Simulation summary

Crystal; Space group; Theory; Remark; Result; experiment
rubidium metaphosphate (RbPO3); #62; HSE06; -; theoretical least direct gap 6.84 eV; -
Ba2OTe; #129; r2SCAN+rVV10; -; formation energy -2.52 eV/atom; -
FeV2O6; C2/c; HSE06, on the structure from r2SCAN+U, of the electrons alone, at long wavelengths; -; "birefringence 0.051; refractive index 2.074"; -
GaCa3N3; #176; r2SCAN; -; net magnetic moment 0.00 μB/atom; -
graphite (C); P63/mmc; r2SCAN+rVV10; -; formation energy 0.00 eV/atom; C (diamond, Fd-3m): formation enthalpy = 1.895 kJ/mol, or 0.01964 eV/atom (298 K)
ZnCu2SiSe2S2; #5; r2SCAN+rVV10; without LO-TO splitting; highest zone-center phonon frequency 485 cm-1; -
Zn2PtCa; #62; r2SCAN; -; formation energy -0.68 eV/atom; -
moganite (silica); -; r2SCAN; -; lattice thermal conductivity in its best direction at 300 K by the Boltzmann equation in r2SCAN 7.57 W/(m K); -